Simulation summary

At the DFT-PBEsol level, scandium copper silicide (Sc₃Cu₄Si₂) (space group P-62m, #189) shows a C33 of 184.6 GPa, a C44 of 91.22 GPa, an isotropic Poisson ratio (VRH) of 0.265, a polycrystalline P-wave velocity of 6.233 km s⁻¹, a polycrystalline shear wave velocity of 3.525 km s⁻¹ and an elastic Debye temperature θD of 472.6 K. According to vdW-DF-C09, an Au substitutional on Ge (Au_Ge) in post-perovskite MgGeO₃ (space group Cmcm, #63) (1 in 6) (remark: doubtful: the moment doesn't fit the electron count, so bands are partly filled on this k-mesh) has a M_tot per cell of 0.875 μB and a largest atomic spin magnetic moment of 0.329 μB. At the PET-MAD-S 1.6 (machine-learned potential) level, a neutral Ag vacancy in Sc4AuAg2In (space group R-3m) (32-atom cell, from the pure elements) shows a formation enthalpy of 1.04 eV. According to DFT-HSE06, the (010) surface of lanthanum iron aluminum carbide (La₂Fe₂Al₂C) (space group C2/m, #12) (6.3 Å film) (remark: doubtful: it includes the strain energy of another functional's geometry) has an E_surf of 1.69 J m⁻².